DFT results

| Compound | Space group | Theory | Theoretical band gap [eV] |
|---|---|---|---|
| Hg₂Cd₂ZnSe₅ | #5 | GW (G₀W₀@r²SCAN) | 0.95 |